Simulation summary

formula & space group & system & functional & result \\
\hline
NbTaTi₆ & Pmm2, orthorhombic & (1,1) superlattice & TASK & density of states within about 0.4 eV of the Fermi level 1.102 states/eV per atom \\
Hf2Ge & I4/mcm & - & DFT (r2SCAN) & energy of formation -0.72 eV per atom \\